Simulation summary

| Crystal | Space group | Case | Functional | Remark | Result | measured |
|---|---|---|---|---|---|---|
| PdCd3 | Pm-3m, cubic | uniaxial [001] strain of -3% | vdW-DF2 | - | electronic DOS in a window of about ±0.2 eV centered on the Fermi energy 0.330 states/eV per atom; Fermi velocity averaged over the Fermi surface 11.23 10⁵ m/s; strain energy Es 1.775 meV per atom; σ (uniaxial, tension positive) -0.535 GPa | - |
| β-Ti3Au | - | - | rVV10 | doubtful: the average over energy may be far from the value at the Fermi level itself, and can even change the other way | electronic DOS in a window of about ±0.2 eV centered on the Fermi energy 1.055 states/eV per atom | - |
| VWSSe3 | P3m1, trigonal | ε_biax = +3% in the (0001) plane | PBE+D3(BJ) | - | electronic DOS in a window of about ±0.2 eV centered on the Fermi energy 0.205 states/eV per atom; spin polarization near EF -48.73 %; maximum site-projected spin moment 0.870 μ_B; strain energy Es 21.70 meV per atom; ⟨σ∥⟩ (tension positive) 6.030 GPa | - |
| La2TiMnS6 | Fm-3m | - | GGA-PBE | - | electronic DOS in a window of about ±0.2 eV centered on the Fermi energy 0.351 states/eV per atom; spin polarization near EF -8.26 %; maximum site-projected spin moment 3.246 μ_B | - |
| B2 PtTi | Pm-3m, cubic | - | GGA-PBEsol | - | electronic DOS in a window of about ±0.2 eV centered on the Fermi energy 1.405 states/eV per atom; Fermi velocity averaged over the Fermi surface 3.952 10⁵ m/s | - |
| Pt6PbSb | P4/mmm, tetragonal | - | r²SCAN | - | electronic DOS in a window of about ±0.2 eV centered on the Fermi energy 0.474 states/eV per atom | - |
| IrCu2Al3 | Fmm2, orthorhombic | at a pressure of 1.5 GPa | r²SCAN | - | electronic DOS in a window of about ±0.2 eV centered on the Fermi energy 0.301 states/eV per atom | - |
| α-MnS | - | - | r2SCAN+rVV10 | not the ground state | electronic DOS in a window of about ±0.2 eV centered on the Fermi energy 0.140 states/eV per atom; spin polarization near EF 30.01 %; maximum site-projected spin moment 4.488 μ_B | ordered moment 5 μB (α, for Mn, 4.2 K) |
| ReMoS2Te2 | P3m1, trigonal | ε_biax = +2% in the (0001) plane | DFT-LDA | - | electronic DOS in a window of about ±0.2 eV centered on the Fermi energy 0.505 states/eV per atom | - |
| HfZr3N4 | R-3m | on the lattice of HfTi3N4 | PW91 | - | electronic DOS in a window of about ±0.2 eV centered on the Fermi energy 0.260 states/eV per atom | - |
| Ti2CrCN2 | P-3m1, trigonal | ε_biax = -2.25% in the (11-20) plane | r2SCAN+rVV10 | - | electronic DOS in a window of about ±0.2 eV centered on the Fermi energy 0.246 states/eV per atom; spin polarization near EF -19.96 %; maximum site-projected spin moment 2.522 μ_B | - |
| SnAl4 | I4/mmm, tetragonal | - | GGA-PBE | doubtful | electronic DOS in a window of about ±0.2 eV centered on the Fermi energy 0.394 states/eV per atom | - |
| Ga4N | Pm-3m, cubic | - | r²SCAN | - | electronic DOS in a window of about ±0.2 eV centered on the Fermi energy 0.501 states/eV per atom | - |
| TaNb3N4 | P3m1, trigonal | at a pressure of 9 GPa | PW91 | - | electronic DOS in a window of about ±0.2 eV centered on the Fermi energy 0.519 states/eV per atom | - |
| Re3B | Cmcm, orthorhombic | - | LDA (VWN) | - | electronic DOS in a window of about ±0.2 eV centered on the Fermi energy 0.574 states/eV per atom | - |
| NaCuB2Te4 | I422, tetragonal | at a pressure of 4 GPa | GGA-PBEsol | - | electronic DOS in a window of about ±0.2 eV centered on the Fermi energy 0.138 states/eV per atom | - |